Calculated properties

compound	space group	case	functional	remark	result
the reaction CH3C(C)CH3* → CH3C(C)CH2* + H* on Ru(10-11)	-	-	RPBE//rev-vdW-DF2	not checked against measurements	surface reaction energy ΔE, each adsorbate in its own cell -0.21 eV
In<sub>2</sub>O<sub>3</sub> in the Ia-3 structure with 3.12% substitution of In by Sn (9.5×10²⁰ cm⁻³)	-	periodic neutral impurity centers of point group -3, first coordination shell of 6 O, pristine r2SCAN lattice vectors, non-SOC calculation	TASK on r2SCAN geometries	not checked against measurements; another form is close in energy, and other methods may prefer it	number of conduction-band electrons per donor 1
amorphous oxide of Ga and Zn in the atomic ratio 2:1	-	O atom (bonded to 3 Ga; 3.65 Å from the defect) at interstitial H (charge +1; as a hydroxyl; nearest metals Ga at 2.4 Å, Zn at 2.5 Å, Zn at 2.5 Å, Ga at 2.7 Å and Ga at 2.8 Å)	LAK on r2SCAN geometries	such values missed their lab check; a learned potential made the glass	¹⁷O quadrupole coupling constant (C_Q) 4.28 MHz
bare monoclinic HfO2(-111)	-	ordered monolayer of the amine C8H19N (R-NH2 → RNH2*, R = octyl), 4.58 molecules per nm², 2 per cell	rev-vdW-DF2	this kind of calculation missed its lab check; such changes were mostly too negative	work function shift relative to the uncoated surface, from the vacuum potential step in the absence of band bending -2.72 eV
the gas-phase oxidative addition IrCl3 + HCl → IrHCl4	-	-	PW6B95-D3(BJ)//ωB97X-D3(BJ)	the same calculation in ωB97M-V missed its lab check on transition metals' reaction enthalpies; strong spin-orbit coupling is left out	ΔH<sub>r</sub>(T = 298 K) -29.6 kJ/mol
zinc oxide (ZnO)	-	substitutional arsenic on the zinc site (As<sub>Zn</sub>), charge +3, atom: Zn with 4 O at 1.92 to 2.24 Å, 3.4 Å from the defect	r2SCAN ΔSCF	such values missed their lab check, which had only other elements	Zn 2p core-level shift (CLS) referenced to the ideal bulk crystal 1.52 eV; initial-state contribution to the Zn 2p core-level shift relative to the perfect crystal 1.54 eV; final-state term of the Zn 2p CLS (referenced to the defect-free bulk) -0.02 eV
amorphous InGaZnO<sub>4</sub> with a low mass density of 4.75 g cm⁻³	-	O atom (bonded to 1 Ga and 2 Zn; 3.31 Å from the defect) at interstitial H (charge -1; as a hydroxyl; nearest metals Zn at 2.6 Å, In at 2.7 Å, Ga at 2.7 Å, Zn at 2.8 Å and Ga at 2.9 Å)	r2SCAN	not checked against measurements; a learned potential made the glass; metals trap two of the electrons, and in HSE06 such forms are almost never as stable as charge +1; includes a lasting rearrangement of the glass; without the cell's charged background, about 0.2 eV higher per unit of positive charge; with the core hole its sign may differ	initial-state O 1s core-level shift (CLS) from the mean O binding energy in the defect-free film -0.36 eV; defect-induced initial-state shift in the O 1s binding energy of the same atom -0.04 eV
bare copper(111)	-	RuO4 adsorbed on a full inhibitor layer of 2,2,6,6-tetramethyl-3,5-heptanedione (enol) (bound by Hthd → C11H19O2* + ½ H2; 1.3 per nm²), less one molecule per cell,, cell footprint 1.48 nm², gas pressure set to 10 Pa	transition-state theory on optB88-vdW//r2SCAN+rVV10	not checked against measurements; a better pose may have been missed; the inhibitors move aside, over an unknown barrier; with estimated vibrations	log10 of the equilibrium fractional coverage by the intact molecule at 250 °C, ignoring reactions 0.0
aqueous-phase Si–H scission by HF<sub>2</sub>⁻ in the SiH(SiH<sub>3</sub>)<sub>2</sub>-H cluster model of Si	-	associative attack at 1 molar etchant, with 6 more water molecules included explicitly	LC-ωPBE-D3(BJ)/SMD//B3LYP-D4	this method missed its lab check	free energy of activation ΔG<sub>act</sub> (25 °C, max. rise from reactants or any prior minimum) 84.2 kJ/mol; log₁₀(k<sub>TST</sub>/s⁻¹) per bond (25 °C, [etchant] = 1 M) -2.0
amorphous SiO2 with 4.1 OH per nm²	-	MoOCl4 adsorbed on a full inhibitor layer of butylphosphonic acid (bound by BuPO3H2 + OH* → PC4H10O3* + H2O; 3.4 per nm²), less one molecule per cell,, 1.45 nm² cell	optB88-vdW//r2SCAN+rVV10	not checked against measurements; one patch of a glass that a learned potential made; the slab has a lower form	energy of molecular adsorption, with negative values meaning bound -1.56 eV
beta-Si<sub>3</sub>N<sub>4</sub>	#176	rhodium interstitial defect (Rh<sub>i</sub>), net spin moment: 1 μB for charge -2, 0 μB for charge -3	DD-r2SCAN	one charge is never the lowest (negative U); the same atoms are lower as another defect	charge-state transition level (−2/−3) referenced to the VBM 5.05 eV; charge-state transition level (−2/−3) under the CBM 1.90 eV
Si(001)-(2×1)-H surface with the in-plane lattice strained +1.5% from its unstrained value	-	reaction SiH4(g) + H* → SiH3* + H2(g) (exchange with a surface group; the molecule's Si atom gives one of its own H atoms to the leaving group, and takes the surface's) at a surface Si atom, 2.44 nm² supercell	r2SCAN+rVV10	-	Si-Si internuclear distance across the new bond in the optimized product structure 2.34 Å; Si-H bond length of the newly formed bond in the product 1.49 Å
isolated neutral Br–Sb atom pair	-	lowest-lying state found, unrestricted orbitals	scalar-relativistic PBE0	unlike r2SCAN's	N<sub>α</sub> − N<sub>β</sub> at R = 0.6 Å 2
interstitial molecular N<sub>2</sub> in amorphous gallium zinc oxide (Ga:Zn = 1:2)	-	defect charge 0, in molecular form as N<sub>2</sub>, without metal–nitrogen bonding	r2SCAN	a learned potential made the glass	internuclear separation of the bonded N–N pair 1.094 Å; harmonic wavenumber of the highest localised defect vibration (host immobilised) 2399 cm^-1; average partial charge of that nitrogen from Bader analysis -0.03 e
reaction MoO2I2(g) + 2/9 (CH3)3CNH2(g) → Mo(s) + 8/9 CO2(g) + 1/9 N2(g) + 2/9 H2O(g) + 2 HI(g)	-	-	CCSD(T) with measured sublimation enthalpies	-	enthalpy change of the reaction at 298 K 0.65 eV
wurtzite GaN with 6.25% B on the cation sublattice	-	zero stress, one Ga<sub>45</sub>B<sub>3</sub>N<sub>48</sub> special quasirandom structure (SQS)	r2SCAN+rVV10	-	mean Born effective charge of Ga, ⊥ c 2.62 e; mean Born dynamical charge of Ga along [0001] or [001] (c axis) 2.76 e; mean Born effective charge of B, ⊥ c 2.39 e; mean Born dynamical charge of B along [0001] or [001] (c axis) 2.42 e; mean Born effective charge of N, ⊥ c -2.61 e; mean Born dynamical charge of N along [0001] or [001] (c axis) -2.74 e
Rh atom loss on electron ionization of gas-phase Rh(O<sub>2</sub>CH) (giving rearranged O<sub>2</sub>CH⁺ + 2e⁻)	-	-	r2SCAN-D4//ωB97X-D3(BJ)	not checked against measurements; a ground state's spin is unsure; an atom's spin-orbit lowering may be too small	thermochemical threshold at 0 K 11.30 eV
VSi2	P6222	randomly placed V atoms on Si sites, 5.8 per 100 lattice sites, or 9% of the Si sites, atoms at rest, averaged over directions	PBEsol + Kubo-Greenwood	not checked against measurements; the host has few or slow carriers, so it may be off severalfold	residual electrical resistivity 168 micro-ohm cm; ρ<sub>res</sub>/c (c = defect concentration) 29 μΩ cm per % of sites
reaction IrH(PF3)4(g) + 1/16 chd(g) → Ir(s) + 4 PF3(g) + 3/8 CH4(g)	-	chd: 1,3-cyclohexadiene	optB88-vdW//rev-vdW-DF2	this method missed its lab check, putting depositions too far uphill	reaction energy from total electronic energies 1.58 eV; Gibbs reaction energy at 200 °C, all gases at 1 bar each -1.15 eV; Gibbs reaction energy at 300 °C, all gases at 1 bar each -1.67 eV; Gibbs reaction energy at 400 °C, all gases at 1 bar each -2.18 eV
gas-phase transition state leading from MoCl<sub>4</sub> and H<sub>2</sub> to the oxidative-addition product MoH<sub>2</sub>Cl<sub>4</sub>	-	singlet PES	ωB97X-D3(BJ)	-	d(H–H) of the breaking bond 2.81 Å; Mayer bond order for the hydrogen–hydrogen bond being cleaved 0.00; length of the developing molybdenum–hydrogen bond 1.62 Å
gas-phase ion-pair dissociation e⁻ + VS<sub>2</sub> → VS⁺ + S⁻ + e⁻	-	-	CCSD(T)//ωB97X-D3(BJ)	not checked against measurements; some of this molecule's thresholds have a large triples correction; spin-contaminated	thermochemical threshold at 0 K 9.86 eV
otherwise H-covered Ge(110)	-	reaction H2O(g) → OH* + H* (dissociative adsorption) at two bonded surface atoms (bare Ge and bare Ge), 1.36 nm² cell	RPBE//r2SCAN+rVV10	not checked against measurements	E<sub>ads</sub> before reaction (negative = bound) -0.21 eV; E(product) − E(separated reactants) -0.73 eV
substrate-free 1L 1T-SnSe<sub>2</sub> containing an intralayer Sn interstitial	-	-	HSE06	the same atoms are lower as another defect; such sites, shapes and spins missed their lab check	total spin moment, charge state +2 0.0 μB; total spin moment, charge state 0 0.0 μB
gas-phase fragmentation of the Se(CF<sub>3</sub>)<sub>2</sub>⁻ anion to Se(CF<sub>3</sub>)⁻ and neutral CF<sub>3</sub>	-	-	ωB97M-V//ωB97X-D3(BJ)	not checked against measurements	energy change on dissociation at 0 K 0.58 eV
tungstenite (WS<sub>2</sub>)	#194	substitutional silicon on the sulfur site (Si<sub>S</sub>), using elemental reference phases for the atomic chemical potentials	rev-vdW-DF2 with HSE06 band edges	not checked against measurements	defect formation energy E^f for a mid-gap Fermi level 3.17 eV; equilibrium charge state for a mid-gap Fermi level -1 e
amorphous SiBCN network in which 8% of the atoms are hydrogen (simulation cell Si<sub>28</sub>B<sub>24</sub>N<sub>54</sub>C<sub>8</sub>H<sub>10</sub>)	-	one Kr atom, at rest in the deepest energy well of a single cell, centered 3.08 Å from the closest atom of the undisturbed matrix, with a closest contact of 3.08 Å between Kr and H	r2SCAN+rVV10	the glass is a bond-switching model	net Bader charge of the krypton atom 0.00 e; greatest distance moved by any atom of the glass 0.01 Å; distortion energy of the glass matrix 0.00 eV
HfF<sub>4</sub> (amorphous)	-	reaction Hf* + 4 F* + 2 pyridine(g) → Hf vacancy + HfF4(py)2(g) (py = pyridine) at a top Hf atom (originally bonded to 6 F), 1.39 nm² supercell	HSE06-D3(BJ)//r2SCAN+rVV10	not checked against measurements; one site of one small amorphous model	overall reaction energy, normalized per atom removed 0.60 eV
molybdenum phosphide (MoP)	#187	substitutional ruthenium on the molybdenum site (Ru<sub>Mo</sub>)	PBEsol on r2SCAN geometries	not checked against measurements	defect formation energy of dissolved Ru, chemical potentials fixed by bulk Ru and bulk Mo 0.94 eV
interstitial O near the interface of Si4O5N2 on Si(001)	-	5.0 Å into the amorphous Si4O5N2 from interface 2, bonded to 1 N + 1 Si at charge 0, bonded to 2 Si at charge -2	HSE06	one site in one model; its depth differs with its charge; this method missed its lab check; includes rebonding	configuration coordinate displacement ΔQ for the 0/-2 transition 15.5 amu^½ Å
gas-phase dissociative ionization e⁻ + Mo(iPrCp)2H2 → Mo(iPrCp)2H⁺ (rearranged) + H + 2 e⁻	-	-	ωB97M-V//ωB97X-D3(BJ)	not checked against measurements; a ground state's spin is unsure	thermochemical threshold at 0 K 8.58 eV
adsorbed gold cluster of 6 atoms on the clean Ta-terminated θ-TaN(0001) surface	-	adsorbed without reacting with the surface	r2SCAN+rVV10	this method missed its lab check; a larger cell may hold a lower, longer shape; the program warned about an electronic state; the slab's magnetism may be an artefact	energy of the heaped or upright form less the flat-lying form 1.27 eV
amorphous In-Ga-Zn-O (In:Ga:Zn = 2:1:2)	-	In atom (neighbours O at 2.08, 2.10, 2.23, 2.30, 2.33 and 2.52 Å; nearest metal Zn at 3.13 Å; 3.67 Å from the defect) at an O vacancy (charge +1; the missing O was bonded to 2 In and 2 Zn; nearest metals In at 2.3 Å, In at 2.3 Å, Zn at 2.7 Å, Zn at 3.1 Å and In at 3.7 Å)	LAK on r2SCAN geometries	not checked against measurements; a learned potential made the glass; it may ionize in a larger cell; the isotropic part lacks core polarization; this form is never the stable one in HSE06	isotropic hyperfine interaction with the indium-115 nucleus 141 MHz; weakest principal hyperfine coupling to the indium-115 nucleus 140 MHz; intermediate-magnitude principal value of the ¹¹⁵In hyperfine tensor 141 MHz; A<sub>max</sub>(¹¹⁵In) (hyperfine principal value of largest magnitude) 143 MHz